DFT results

FePtNi6 (space group P4/mmm), +2.25% shear strain between [100] and [001] by DFT-LDA -> average DOS within approximately ±0.2 eV of the Fermi level 1.344 states/eV per atom, spin polarisation in the vicinity of the Fermi level -53.26 %, maximum local spin moment 2.701 Bohr magnetons
2H-elemental silver by rSCAN -> average DOS within approximately ±0.2 eV of the Fermi level 0.266 states/eV per atom, ⟨v$_F$⟩ 14.19 10⁵ m/s
TiTaSiGe (space group Pmn2$_1$, No. 31) by LDA (VWN) -> average DOS within approximately ±0.2 eV of the Fermi level 0.636 states/eV per atom
molybdenum monocarbide (space group P6$_3$/mmc, No. 194) by DFT-LDA -> average DOS within approximately ±0.2 eV of the Fermi level 0.373 states/eV per atom, ⟨v$_F$⟩ 4.290 10⁵ m/s